Q: What does r2SCAN-D4//ωB97X-D3(BJ) give for gaseous GaMe (name: methylgallium) (remark: this method's mean absolute error is over its lab check's limit)?
A: The vertical ionization potential is 7.84 eV.

Q: What does r²SCAN give for an O atom (bonded to 2 In, 1 Ga and 1 Zn; 2.78 Å from the defect) at interstitial H (charge -1; as a hydroxyl; nearest metals Ga at 2.4 Å, Ga at 2.4 Å, Zn at 2.5 Å, In at 3.1 Å and In at 3.2 Å) in a-InGaZnO$_{4}$ (cooling rate 3 K/ps) (remark: not checked against measurements; a learned potential made the glass; metals trap two of the electrons, and in HSE06 such forms are almost never as stable as charge +1; includes a lasting rearrangement of the glass; without the cell's charged background, about 0.2 eV higher per unit of positive charge; with the core hole its sign may differ)?
A: The initial-state O 1s binding energy relative to the average for oxygen in the defect-free film is 0.18 eV and the initial-state oxygen 1s core-electron binding energy minus that of the same atom without the defect is 0.26 eV.

Q: What does CCSD(T)//ωB97X-D3(BJ) give for the gas-phase electron-impact dissociative ionization e + Mn(CO)3 → Mn(CO)2⁺ + CO + 2e (remark: not checked against measurements; a large triples correction; spin-contaminated)?
A: The 0 K thermochemical threshold energy is 7.49 eV.

Task: estimate the RPBE//rev-vdW-DF2 result for HCOOH* dissociation to COOH* + H* on Br/Mo(110) with 5.3 Br atoms/nm² (1.12 nm² surface supercell) (remark: the barrier may be too high, as the path starts above the reactants' lowest state; the layer rearranges into a higher form than its reference, and a lower one may exist).
Answer: E$_{TS}$(covered) − E$_{TS}$(clean), both relative to the gas phase 0.83 eV

Task: estimate the ωB97M-V//ωB97X-D3(BJ) result for the gas-phase dissociative ionization e⁻ + CoF(NH2) → CoF⁺ + NH2 + 2 e⁻ (remark: not checked against measurements).
Answer: 0 K thermochemical threshold energy 12.15 eV

Q: What does PBE0-D3(BJ)//ωB97X-D3(BJ) give for gaseous HfF4(PMe3) (name: tetrafluoro(trimethylphosphine)hafnium) (remark: not checked against measurements; the ion is at best metastable; a dipole-bound anion wouldn't show in this basis)?
A: The EA_adiab is -0.12 eV.

Task: estimate the PBE0-D3(BJ) on r2SCAN+rVV10 geometries result for the reaction Si-H + HF → Si-F + H2 of one molecule with one Si-H bond in hydrogenated a-SiC containing 42 atom % H (Si$_{40}$C$_{44}$H$_{60}$ supercell) (arithmetic mean across 3 typical bonds) (remark: the same calculation in r2SCAN+rVV10 missed its lab check on reaction energies; the glass is a bond-switching model).
Answer: ΔE$_{rxn}$ (vs. free molecule + empty glass, by-product removed to the gas phase, negative = favourable) -1.11 eV

Q: What does optB88-vdW//rev-vdW-DF2 give for the dissociation of adsorbed CH$_{3}$CNCH$_{2}$ into adsorbed CH$_{2}$CNCH$_{2}$ and H on the Al/Rh-terminated RhAl(110) surface (remark: not checked against measurements)?
A: The reaction energy at infinite separation of the adsorbed species is -0.08 eV.

Task: estimate the PBE0-D3(BJ)/SMD//B3LYP-D4 result for the aqueous cleavage of the Si-C bond of Si(OH)3-CH2NH2 (a cluster model of a low-k film, as made or after a plasma) by acid hydrolysis with H3O⁺ (extra explicit waters: 3, etchant: 1 M, mechanism: associative) (remark: this method missed its lab check; the change with temperature is unreliable).
Answer: common logarithm of the transition-state theory (TST) rate per bond per second in 1 molar etchant at 80 °C -11.0 and common logarithm of the transition-state theory (TST) rate per bond per second in 1 molar etchant at 160 °C -6.8

Q: What does PBEsol on r2SCAN geometries give for interstitial Ru in NiSi (space group Pnma) (remark: not checked against measurements; it pushes an atom of Ni off its site)?
A: The Ru defect formation energy (reference: elemental bulk Ru) is 0.78 eV.

Task: estimate the scalar-relativistic ωB97M-V result for an isolated neutral Ar–Hf atom pair (zero of energy at infinitely separated atoms, lowest electronic state obtained) (remark: not checked against measurements; lacks spin-orbit coupling, which matters here).
Answer: interatomic potential energy U(r) at r = 1 Å 142.3 eV, interatomic potential energy U(r) at r = 1.1 Å 95.02 eV, interatomic potential energy U(r) at r = 1.2 Å 63.89 eV, interatomic potential energy U(r) at r = 1.3 Å 43.75 eV, interatomic potential energy U(r) at r = 1.4 Å 30.29 eV and interatomic potential energy U(r) at r = 1.5 Å 21.07 eV

Task: estimate the HSE06 on r2SCAN+rVV10 geometries result for an unsupported 6-cation-layer Hf$_{0.5}$Zr$_{0.5}$O$_{2}$ (001) slab cleaved from the tetragonal P42/nmc phase (indices based on a 3.6 × 3.6 × 5.2 Å unit cell, layered Hf/Zr ordering, 1 adsorbed H$_{2}$O per face, 26 Å² surface cell) (remark: not checked against measurements; the film left that phase as it relaxed, and what it became depends on the search).
Answer: surface excess energy per unit area relative to the parent crystal and gaseous H$_{2}$O at 0 K, averaged over both sides 0.172 J/m^2 and energy above the monoclinic bulk (space group P21/c), with H$_{2}$O referenced to the free molecule at 0 K 170.3 meV per cation

Task: estimate the rev-vdW-DF2//r2SCAN+rVV10 result for the reaction Si-H* + SiH3Cl → Si-SiH2Cl* + H2 on hydrogen-terminated silicon (110) surface with one H atom on each topmost Si (1.25 nm² surface unit cell) (remark: r2SCAN+rVV10 missed its lab check on barriers).
Answer: activation barrier from the adsorbed state 2.09 eV and E$_{TS}$ − E(separated reactants) 1.88 eV

Q: What does HSE give for a silver interstitial defect in low quartz (silica) (charge +2, spin 1/2, about C2 symmetry, nucleus: Si with 4 O at 1.57 to 1.69 Å, 2.88 Å from the atom with the most spin, mean of 2 alike)?
A: The atomic spin population (Voronoi partitioning) is -0.002 electrons, the N$_{s}$↑ − N$_{s}$↓ in the atom's PAW sphere is -0.001 electrons, the p-orbital spin population in the atom's PAW sphere is -0.001 electrons and the atomic d spin population ρ$_{d}$ (PAW sphere) is -0.001 electrons.

Q: What does GGA-PBEsol give for a single Cu atom adsorbed on Ir(111) at a biaxial strain of −3% (remark: not checked against measurements)?
A: The hopping diffusion barrier E$_{hop}$ along the lowest-barrier direction is 0.149 eV.

Task: estimate the r2SCAN-D4//ωB97X-D3(BJ) result for the gas-phase reaction Hf(CH3)2Cp2 + Si(OH)(NH2)3 → Hf(OSi(NH2)3)(CH3)2Cp + CpH (second reactant: a molecular model of a silanol on nitride; surface modeled: silicon nitride) (remark: not checked against measurements).
Answer: H(products) − H(reactants) at 298 K -10.9 kJ/mol

Task: estimate the a mean-field microkinetic model on rev-vdW-DF2 (worse than guessing on published processes) result for thermal ALD of NbSi$_{2}$ on Si-terminated NbSi$_{2}$(10$\bar{1}$2) using NbI$_{5}$ and then Si$_{2}$H$_{6}$ (doses: 10 Pa for 2 s then 100 Pa for 10 s, with 5 s purges) (remark: this model missed its lab check; some by-products' volatility is assumed; saturation is unsure, as dense layers rebuild the surface; rests on which adsorbates are assumed to crowd each other; the precursor may go on decomposing, so the real window may end far lower; by-products leave only because the model's crowding weakens their binding; near this end, the outcome rests on a by-product's vapour pressure, which is very unsure; near this end, growth may be false, as a reactant would probably just condense).
Answer: minimum temperature of the ALD window, scanned from 50 to 400 °C 100 °C

Task: estimate the B3LYP-D4/C-PCM result for TS1 of Si(NH$_{2}$)F$_{2}$-NHSiH$_{3}$ + H2O (silicon nitride cluster model, Si–N cleavage, H$_{3}$PO$_{4}$-assisted, aq.) (3 further explicit waters, etchant at 1 mol/L, associative path; at this point: Si-O forms).
Answer: r(Si–N_leaving) 1.661 Å, imaginary frequency magnitude 64 1/cm, incipient Si–O bond length 2.752 Å and angle between the incoming and leaving groups at the reaction center 81 °

Q: What does ωB97M-V without VV10//ωB97X-D3(BJ) give for gaseous MoF (name: molybdenum monofluoride)?
A: The μ is 3.57 D.

Q: What does optB88-vdW//rev-vdW-DF2 give for NbI$_{5}$ (niobium pentaiodide) (space group P$\bar{1}$) (remark: not checked against measurements; has imaginary modes)?
A: The harmonic-phonon reaction enthalpy for formation from solid Nb and I2 gas (298 K, 1 bar) is -0.832 eV per atom.

Task: estimate the LAK on r2SCAN geometries result for a Ga atom (bonded to 5 O; 3.80 Å from the defect) at interstitial H (charge -1; as H on metal; nearest metals Zn at 1.6 Å, Ga at 2.6 Å, Ga at 2.7 Å, Ga at 3.1 Å and Ga at 3.1 Å) in a-In–Ga–Zn–O with cation ratio In:Ga:Zn = 2:3:1 (remark: such values missed their lab check; a learned potential made the glass; usually not the lowest form at this charge).
Answer: C_Q(⁷¹Ga) -20.3 MHz

Task: estimate the GGA-PBEsol result for a carbon adatom on tungsten (110) (remark: the same calculation in r2SCAN+rVV10 missed its lab check on barriers).
Answer: hopping diffusion barrier E$_{hop}$ along the lowest-barrier direction 1.189 eV

Task: estimate the LAK on r2SCAN geometries result for a Ga atom (with a share of the trapped electrons; neighbours O at 1.85, 1.88 and 1.93 Å; nearest metal Ga at 2.64 Å; 1.61 Å from the defect) at an O vacancy (charge 0; the missing O was bonded to 3 Ga; nearest metals Ga at 1.4 Å, Ga at 1.6 Å, Ga at 2.3 Å, Zn at 3.2 Å and Ga at 3.3 Å) in amorphous ternary oxide containing gallium and zinc in a mole ratio of 2 to 1 (remark: such values missed their lab check; a learned potential made the glass).
Answer: C_Q(⁷¹Ga) -20.0 MHz and electric field gradient asymmetry parameter 0.38

Q: What does harmonic transition-state theory on optB88-vdW//rev-vdW-DF2 give for AlH(CH$_{3}$)$_{2}$F* → AlH(CH$_{3}$)$_{2}$* + F* on the Al-terminated RuAl(100) surface (remark: the same calculation in rev-vdW-DF2 missed its lab check on barriers)?
A: The base-10 logarithm of the forward reaction rate constant in s⁻¹ at 200 °C is 7.7, the base-10 logarithm of the forward reaction rate constant in s⁻¹ at 300 °C is 8.7, the base-10 logarithm of the forward reaction rate constant in s⁻¹ at 400 °C is 9.3 and the 300 °C reverse rate constant per site at unit coverages, log10(k/s⁻¹) is 10.3.